Computed values

Compound; Method; Valence band step from the substrate to the film [eV]; Conduction band step from the substrate to the film [eV]
GaP(100)/ZnAl₂Te₄(100) heterojunction; r²SCAN+rVV10 with HSE06 band edges; -0.349; -0.332